TaPtS2Se2 [P2/m], at 8 GPa by r²SCAN+D3(BJ) → a-axis lattice constant 5.341 angstrom, b 3.496 angstrom, c lattice constant 5.912 angstrom, volumetric mass density 9.000 g/cm^3, average nearest-neighbor distance 2.446 angstrom, d_min(Se–first shell) 2.563 angstrom
CoPd₄Al₅ [P4/mmm, No. 123] by GGA-PBEsol → a-axis lattice constant 2.993 angstrom, c lattice constant 15.13 angstrom, volumetric mass density 7.589 g/cm^3, average nearest-neighbor distance 2.585 angstrom